Task: estimate the r²SCAN with HSE06 band edges result for interstitial Ti in hexagonal BaTiO3 [P63/mmc] (in the growth that favours it most) (remark: further charges may be stable; The perfect crystal gains by a distortion that a defect or a carrier set off in another calculation, so it is probably unstable at 0 K, and these numbers are for the undistorted form).
Answer: formation energy with Fermi level in mid gap -2.41 eV

Q: What does DFT (r2SCAN) give for the 197Au Mössbauer spectrum of BaMg2Au [Cmcm]?
A: The quadrupole splitting (Au) is 3.03 mm/s, the field gradient Vzz (Au) is 26.8 ×10²¹ V/m² and the field gradient's asymmetry (Au) is 0.64.